Computed values

At the EAM (force field) level, TaWMo₂ [Cmmm, no. 65] shows a lowest optical-branch frequency at the BZ center (negative for an imaginary mode) of 78.02 cm-1. At the SevenNet-0 (machine-learned potential) level, Sc₃CoPd₂ [P4/mmm, no. 123] shows a lowest optical-branch frequency at the BZ center (negative for an imaginary mode) of 50.11 cm-1. At the HSE06 hybrid DFT level, Sc₂ZrN₃ [Immm, no. 71] (uniaxially strained by -1.5% along [010], zero transverse strain) shows a lowest optical-branch frequency at the BZ center (negative for an imaginary mode) of 222.4 cm-1. At the r2SCAN meta-GGA level, ordered Mg₀.₅Cd₀.₅Se [Pmn2₁, no. 31] shows a lowest optical-branch frequency at the BZ center (negative for an imaginary mode) of 40.03 cm-1. At the DFT (PBEsol) level, MgYIr₄ [F4̄3m, no. 216] shows a lowest optical-branch frequency at the BZ center (negative for an imaginary mode) of 41.79 cm-1. At the HSE06 hybrid DFT level, IrPS [P2₁3, no. 198] shows a lowest optical-branch frequency at the BZ center (negative for an imaginary mode) of 143.3 cm-1. At the DFT (PBEsol) level, YRuAl [P6̄m2, no. 187] shows a lowest optical-branch frequency at the BZ center (negative for an imaginary mode) of 108.6 cm-1. According to DFT (PBEsol), pyrite PdSe₂ (at 8 GPa) has a lowest optical-branch frequency at the BZ center (negative for an imaginary mode) of 52.13 cm-1.